DFT results

We ran r2SCAN+rVV10 on an unsupported (111) nanosheet comprising 3 cationic layers of orthorhombic Pca21-ZrO2 (polar axis ∥ c, double-sided H2O adsorption at 4 per 46 Å² per face) (remark: not checked against measurements) and found that its interlayer relaxation between cation layers 1 and 2 relative to the bulk (numbered from the positive polar surface) is 1.1 % and its interlayer relaxation between cation layers 2 and 3 relative to the bulk (numbered from the positive polar surface) is 0.1 %.

We ran r2SCAN+rVV10 on an unsupported 5-cation-layer HfO2 (211) slab cleaved from the antipolar Pbca phase (Miller indices referred to a 10.0 × 5.2 × 5.0 Å cell, 4 H2O adsorbed per 89 Å² surface cell on each side) (remark: not checked against measurements; sensitive to the arrangement of H) and found that its bulk-referenced out-of-plane strain between cation planes 1 and 2 (labeled from the higher-vacuum-level side) is 0.6 %, its bulk-referenced out-of-plane strain between cation planes 2 and 3 (labeled from the higher-vacuum-level side) is 0.1 %, its bulk-referenced out-of-plane strain between cation planes 3 and 4 (labeled from the higher-vacuum-level side) is 0.1 % and its bulk-referenced out-of-plane strain between cation planes 4 and 5 (labeled from the higher-vacuum-level side) is -0.2 %.

We ran r2SCAN+rVV10 on a vacuum-separated Hf0.5Zr0.5O2 (101) slab containing 8 cation planes and constructed from the tetragonal structure (space group P42/nmc) (pristine surface, alternating planes of hafnium and zirconium, indexed using lattice parameters 3.6, 3.6 and 5.2 Å) (remark: this method missed its lab check) and found that its relative change in interlayer spacing from the bulk value for cation layers 1 and 2 (layer 1 at the surface, mean of the two faces) is -1.8 %, its relative change in interlayer spacing from the bulk value for cation layers 2 and 3 (layer 1 at the surface, mean of the two faces) is -0.3 %, its relative change in interlayer spacing from the bulk value for cation layers 3 and 4 (layer 1 at the surface, mean of the two faces) is -0.2 % and its relative change in interlayer spacing from the bulk value for cation layers 4 and 5 (layer 1 at the surface, mean of the two faces) is -0.2 %.